Computed values

otherwise hydrogen-terminated Si(110) surface, reaction SiH2Br2(g) → SiH2Br* + Br* (dissociative adsorption) at two bonded surface atoms (bare Si and bare Si), cell area 1.25 nm² by transition-state theory on HSE06-D3(BJ)//r2SCAN+rVV10 with a ωB97M-V cluster correction (remark: r2SCAN+rVV10 missed its lab check on barriers) -> log10(k/s⁻¹) from the adsorbed state at 800 °C 11.9, log10(k/s⁻¹) from the adsorbed state at 1000 °C 12.0
Ge monolayer on Si(001)-(2×1), bare except at the reaction site, reaction C2H5* → H* + C2H4(g) (β-hydride elimination; the group's β H atom goes to a surface Ge atom that is two bonds from its site) at the two atoms of one dimer (Ge-C2H5 and Ge-H), 2.36 nm² supercell by transition-state theory on r2SCAN+rVV10 (remark: not checked against measurements; a spin crossing wasn't calculated; a state with two lone dangling bonds may have a lower, spin-polarized form; the products lie above the transition state) -> log10 of the rate constant in s⁻¹ at 400 °C 0.9, log10 of the rate constant in s⁻¹ at 600 °C 3.8, log10 of the rate constant in s⁻¹ at 800 °C 5.6, log10 of the rate constant in s⁻¹ at 1000 °C 6.9
hydroxylated (101) surface of α-cristobalite SiO2, 4.9 OH nm⁻², all single silanols, reaction O-Hf(OEt)3* → O-Hf(OH)(OEt)2* + CH2=CH2 (alkene elimination; following O-H* + Hf(OEt)4 → O-Hf(OEt)3* + EtOH; the grafted Hf is bonded to one O and one OH of the surface), 1.63 nm² supercell by transition-state theory on RPBE//r2SCAN+rVV10 (remark: not checked against measurements) -> decadic logarithm of the kinetic constant in 1/s for an intermediate crossing the barrier at 100 °C -12.2, decadic logarithm of the kinetic constant in 1/s for an intermediate crossing the barrier at 200 °C -6.9, decadic logarithm of the kinetic constant in 1/s for an intermediate crossing the barrier at 300 °C -3.4, decadic logarithm of the kinetic constant in 1/s for an intermediate crossing the barrier at 400 °C -0.9